First-principles data

[one-shot HSE06 on r²SCAN+rVV10 orbitals and geometries] vacuum-separated HfO2 (101) slab containing 8 cation planes and constructed from the non-centrosymmetric orthorhombic structure (space group Pca2_1), c-axis polarization, 3 HCl added to each side of the slab, in-plane cell area 36 Å² (remark: not checked against measurements): E_rel of the parent crystal (reference: bulk monoclinic P21/c) = 71.9 meV per cation
[r²SCAN+rVV10] a free-standing (011) film of 8 cation layers cut from polar orthorhombic (Pca21) Hf0.5Zr0.5O2, polar axis c, Hf and Zr in alternate planes, with 2 × (F⁻ added on the positive face and O replaced by F on the negative face) per 37 Å² cell (remark: not checked against measurements): E_rel of the parent crystal (reference: bulk monoclinic P21/c) = 38.7 meV per cation
[r²SCAN on r²SCAN+rVV10 geometries] Pbcn ZrO2 (010) slab in vacuum (6 cation layers), orientation given for a 5.0 × 5.6 × 5.2 Å bulk cell, each surface carrying 1 adsorbed H2O per 26 Å² (remark: not checked against measurements): E_rel of the parent crystal (reference: bulk monoclinic P21/c) = 125.9 meV per cation